clean Al(111), Cl atom (bonded to W, and to Al of the surface; one of 4 alike) of intact adsorbed WCl5, at a coverage of 0.91/nm²
functional: r²SCAN ΔSCF on r²SCAN+rVV10 geometries
remark: not checked against measurements; may be in another magnetic state
core-level Cl 2p3/2 binding-energy shift (relative to Cl bonded to H in gaseous HCl, after adding the adsorbate-free surface's work function): -5.03 eV
initial-state part of the Cl 2p3/2 shift (relative to Cl bonded to H in gaseous HCl, after adding the adsorbate-free surface's work function): -0.49 eV
final-state (screening) part of the Cl 2p3/2 shift (relative to Cl bonded to H in gaseous HCl, after adding the adsorbate-free surface's work function): -4.54 eV

nitrogen on the oxygen site near the interface of SiO<sub>2</sub> on polar-face GaN, 2.0 Å into amorphous SiO<sub>2</sub> from interface 2 (N face, (000-1), of GaN against SiO<sub>2</sub>), site bonded to 1 Ga + 1 Si
functional: TASK
remark: one site in one model; the same calculation in HSE06 missed its lab check
effective correlation energy U (charge +1): 0.50 eV
effective correlation energy U (charge 0): 0.93 eV